Simulation summary

Within r²SCAN, Ta2Fe3Ir (space group P63/mmc) is found to have a 5d-projected local density of states at the Fermi level per eV per tantalum atom of 1.07, a 3d-projected local density of states at the Fermi level per eV per iron atom of 0.59 and a 5d-projected local density of states at the Fermi level per eV per iridium atom of 0.49.

tetragonal Au2 Sr1 (space group I4$_1$/amd) was studied in r²SCAN, where its 4d-projected local density of states at the Fermi level per eV per strontium atom equals 0.38 and its 5d-projected local density of states at the Fermi level per eV per gold atom equals 0.058.

Within r²SCAN, orthorhombic C4 Cu1 Sc3 (space group Immm) is found to have a 3d-projected local density of states at the Fermi level per eV per scandium atom of 0.46, a 3d-projected local density of states at the Fermi level per eV per copper atom of 0.21 and a 2p-projected local density of states at the Fermi level per eV per carbon atom of 0.19.

Within r²SCAN, rhombohedral Ca4 Mg1 N8 Ta3 (space group R$\bar{3}$m) is found to have a 3d-projected local density of states at the Fermi level per eV per calcium atom of 0.13, a 5d-projected local density of states at the Fermi level per eV per tantalum atom of 0.35 and a 2p-projected local density of states at the Fermi level per eV per nitrogen atom of 0.054.

Within r²SCAN, tetragonal Ca2 Ge1 Pt4 Zn3 (space group P$\bar{4}$m2) is found to have a 3d-projected local density of states at the Fermi level per eV per calcium atom of 0.25, a 5d-projected local density of states at the Fermi level per eV per platinum atom of 0.20, a 3d-projected local density of states at the Fermi level per eV per zinc atom of 0.010, a 4s-projected local density of states at the Fermi level per eV per germanium atom of 0.052 and a 4p-projected local density of states at the Fermi level per eV per germanium atom of 0.67.

Within r²SCAN, orthorhombic Cu4 Sn4 Ti3 (space group Immm) is found to have a 3d-projected local density of states at the Fermi level per eV per titanium atom of 1.03, a 3d-projected local density of states at the Fermi level per eV per copper atom of 0.054, a 5s-projected local density of states at the Fermi level per eV per tin atom of 0.010 and a 5p-projected local density of states at the Fermi level per eV per tin atom of 0.12.

Within r²SCAN, orthorhombic Ru3 W1 (space group Pmmn) is found to have a 5d-projected local density of states at the Fermi level per eV per tungsten atom of 0.67 and a 4d-projected local density of states at the Fermi level per eV per ruthenium atom of 0.97.

tetragonal B2 Co5 Cu1 Sc2 (space group P4/mbm) was studied in r²SCAN, where its 3d-projected local density of states at the Fermi level per eV per scandium atom equals 0.32, its 3d-projected local density of states at the Fermi level per eV per cobalt atom equals 0.52, its 3d-projected local density of states at the Fermi level per eV per copper atom equals 0.25 and its 2p-projected local density of states at the Fermi level per eV per boron atom equals 0.18.

Within r²SCAN, tetragonal Ga2 Mg1 Pd3 (space group P4/mmm) is found to have a 4d-projected local density of states at the Fermi level per eV per palladium atom of 0.23, a 4s-projected local density of states at the Fermi level per eV per gallium atom of 0.10 and a 4p-projected local density of states at the Fermi level per eV per gallium atom of 0.30.

monoclinic Co1 Dy2 Ge2 (space group C2/m) was studied in r²SCAN, where its 5d-projected local density of states at the Fermi level per eV per dysprosium atom equals 0.65, its 3d-projected local density of states at the Fermi level per eV per cobalt atom equals 0.58, its 4s-projected local density of states at the Fermi level per eV per germanium atom equals 0.014 and its 4p-projected local density of states at the Fermi level per eV per germanium atom equals 0.15.

Within r²SCAN, tetragonal Ag1 Au1 Sc2 (space group P4/mmm) is found to have a 3d-projected local density of states at the Fermi level per eV per scandium atom of 0.84, a 4d-projected local density of states at the Fermi level per eV per silver atom of 0.073 and a 5d-projected local density of states at the Fermi level per eV per gold atom of 0.082.

monoclinic Au3 Ca3 Zn1 (space group C2/m) was studied in r²SCAN, where its 3d-projected local density of states at the Fermi level per eV per calcium atom equals 0.45, its 5d-projected local density of states at the Fermi level per eV per gold atom equals 0.040 and its 3d-projected local density of states at the Fermi level per eV per zinc atom equals 0.005.

hexagonal Ga3 Ge2 Ir1 Sc3 (space group P$\bar{6}$2m) was studied in r²SCAN, where its 3d-projected local density of states at the Fermi level per eV per scandium atom equals 0.48, its 5d-projected local density of states at the Fermi level per eV per iridium atom equals 0.15, its 4s-projected local density of states at the Fermi level per eV per gallium atom equals 0.011, its 4p-projected local density of states at the Fermi level per eV per gallium atom equals 0.11, its 4s-projected local density of states at the Fermi level per eV per germanium atom equals 0.010 and its 4p-projected local density of states at the Fermi level per eV per germanium atom equals 0.059.

tetragonal Ga1 Te2 Ti5 (space group I4/mcm) was studied in r²SCAN, where its 3d-projected local density of states at the Fermi level per eV per titanium atom equals 1.21, its 4s-projected local density of states at the Fermi level per eV per gallium atom equals 0.004, its 4p-projected local density of states at the Fermi level per eV per gallium atom equals 0.13, its 5s-projected local density of states at the Fermi level per eV per tellurium atom equals 0.008 and its 5p-projected local density of states at the Fermi level per eV per tellurium atom equals 0.064.

monoclinic Ag2 Ca1 In2 (space group C2/m) was studied in r²SCAN, where its 3d-projected local density of states at the Fermi level per eV per calcium atom equals 0.39, its 4d-projected local density of states at the Fermi level per eV per silver atom equals 0.047, its 5s-projected local density of states at the Fermi level per eV per indium atom equals 0.080 and its 5p-projected local density of states at the Fermi level per eV per indium atom equals 0.61.

trigonal Ca1 Mg8 Y3 (space group P3m1) was studied in r²SCAN, where its 3d-projected local density of states at the Fermi level per eV per calcium atom equals 0.66 and its 4d-projected local density of states at the Fermi level per eV per yttrium atom equals 1.65.

tetragonal B2 Ni1 Ru1 Sr1 (space group I$\bar{4}$m2) was studied in r²SCAN, where its 4d-projected local density of states at the Fermi level per eV per strontium atom equals 0.12, its 3d-projected local density of states at the Fermi level per eV per nickel atom equals 0.12, its 4d-projected local density of states at the Fermi level per eV per ruthenium atom equals 0.10 and its 2p-projected local density of states at the Fermi level per eV per boron atom equals 0.11.

tetragonal Ga3 Mo1 Pd12 (space group P4/mmm) was studied in r²SCAN, where its 4d-projected local density of states at the Fermi level per eV per molybdenum atom equals 1.44, its 4d-projected local density of states at the Fermi level per eV per palladium atom equals 0.52, its 4s-projected local density of states at the Fermi level per eV per gallium atom equals 0.13 and its 4p-projected local density of states at the Fermi level per eV per gallium atom equals 0.14.

Within r²SCAN, Zr3NiGe3 (space group C2/m) is found to have a 4d-projected local density of states at the Fermi level per eV per zirconium atom of 0.76, a 3d-projected local density of states at the Fermi level per eV per nickel atom of 0.51, a 4s-projected local density of states at the Fermi level per eV per germanium atom of 0.008 and a 4p-projected local density of states at the Fermi level per eV per germanium atom of 0.097.

Within r²SCAN, BaIr2Si2 (space group I4/mmm) is found to have a 5d-projected local density of states at the Fermi level per eV per barium atom of 0.18, a 5d-projected local density of states at the Fermi level per eV per iridium atom of 0.16 and a 3p-projected local density of states at the Fermi level per eV per silicon atom of 0.17.

Within r²SCAN, tetragonal Cu4 Hf1 Sc1 (space group P4/mmm) is found to have a 3d-projected local density of states at the Fermi level per eV per scandium atom of 0.31, a 5d-projected local density of states at the Fermi level per eV per hafnium atom of 0.80 and a 3d-projected local density of states at the Fermi level per eV per copper atom of 0.056.

Within r²SCAN, cubic Ga4 Rh4 Sr3 (space group I$\bar{4}$3m) is found to have a 4d-projected local density of states at the Fermi level per eV per strontium atom of 0.32, a 4d-projected local density of states at the Fermi level per eV per rhodium atom of 0.44, a 4s-projected local density of states at the Fermi level per eV per gallium atom of 0.049 and a 4p-projected local density of states at the Fermi level per eV per gallium atom of 0.40.

Within r²SCAN, Sc6RuSb2 (space group P-62m) is found to have a 3d-projected local density of states at the Fermi level per eV per scandium atom of 0.93, a 4d-projected local density of states at the Fermi level per eV per ruthenium atom of 0.54, a 5s-projected local density of states at the Fermi level per eV per antimony atom of 0.007 and a 5p-projected local density of states at the Fermi level per eV per antimony atom of 0.083.

orthorhombic O7 Sr3 Ta1 Ti1 (space group Imm2) was studied in r2SCAN+U, where its 4d-projected local density of states at the Fermi level per eV per strontium atom equals 0.024, its 3d-projected local density of states at the Fermi level per eV per titanium atom equals 0.66, its 5d-projected local density of states at the Fermi level per eV per tantalum atom equals 0.38 and its 2p-projected local density of states at the Fermi level per eV per oxygen atom equals 0.023.